AM05 predicts that LiReO4 [I-4] (remark: doubtful: it includes the strain energy of another functional's geometry) has a heat of formation of -1.9 eV atom⁻¹. Experiment gives LiReO4 (phase not stated) a formation enthalpy of -253.4 kcal/mol (298 K).